{"formula": "(0001) LaCu₂ surface", "sg": "P6/mmm", "case": "terminated by 2 Cu, with La beneath", "xc": "DFT-r2SCAN", "vacuum work function [eV]": 4.3}
{"formula": "BaZn₂(AsO₄)₂", "sg": "P2₁/c", "case": "hydrogen interstitial", "xc": "DFT-HSE06", "transition level ε(+/−) measured from the VBM [eV]": 3.87, "transition level ε(+/−) measured down from the CBM [eV]": 1.32}
{"formula": "Ba2YAlSe5", "sg": "P-1", "case": "self-trapped hole", "xc": "r²SCAN+rVV10", "trapping energy [eV]": 0.04, "E_t − E_v [eV]": 0.55, "strain energy of the distorted lattice [eV]": 0.51}
{"formula": "Ge₄Se₉", "sg": "Pca2₁", "case": "substitutional phosphorus on the selenium site, 4a (0.18, 0.54, 0.81)", "xc": "r²SCAN+rVV10 with HSE06 band edges", "ZPL energy for electron capture by the 0 charge state [eV]": 1.39, "reorganization energy for electron capture by the q = 0 defect [eV]": 0.59, "mean energy of the phonons coupled to electron capture by a center of charge 0 [meV]": 22, "lower bound to the Huang-Rhys S factor for electron capture at a centre in charge state 0": 26.5, "classical activation energy for non-radiative electron capture by a centre of charge 0 [eV]": 0.28, "luminescence band maximum for radiative capture of an electron by the defect with charge 0 [eV]": 0.81}